## orthorhombic Fe3Co3Ga2 (space group Pmmm, no. 47)
r²SCAN results
ρλ along the worst axis: 16.4 ×10⁻¹⁶ Ω m²
current spin polarisation P: 81 %

## Sr2AuAl (space group P21/m)
r²SCAN results
ρλ along the worst axis: 56.5 ×10⁻¹⁶ Ω m²

## Sr2CoPtO6 (space group P21/c)
r2SCAN+U results
ρλ along the worst axis: 40.3 ×10⁻¹⁶ Ω m²
current spin polarisation P: -100 %

## orthorhombic Y4PdSe3 (space group Cmmm, no. 65)
r²SCAN results
ρλ along the worst axis: 31.4 ×10⁻¹⁶ Ω m²